RuSi (Pm-3m, No. 221), pure shear stress on the (110) plane in the [1-10] direction | r2SCAN (remark: past the first instability in r2SCAN) | shortest Ru–Ru bond length at peak stress among bonds present in the unstrained crystal: 2.74 angstrom | length of the longest original Ru–Ru bond at the stress maximum: 3.19 angstrom | shortest Si–Si bond length at peak stress among bonds present in the unstrained crystal: 2.74 angstrom | length of the longest original Si–Si bond at the stress maximum: 3.19 angstrom | smallest ruthenium–silicon separation at maximum stress between atoms that were neighbours at zero strain: 2.5 angstrom | max. Ru-Si interatomic distance at max. stress (zero-strain neighbor list): 2.59 angstrom